Zr2MnGa [P4/mmm]
functional: DFT (r2SCAN)
average Bader volume of Zr: 17.3 Å³
average Bader volume of Mn: 19.6 Å³
average Bader volume of Ga: 21.5 Å³

CeTaN2S [P4mm]
functional: DFT (r2SCAN)
shortest Ta–N distance: 2.04 angstrom
shortest Ta–S distance: 2.37 angstrom
shortest Ce–N distance: 2.39 angstrom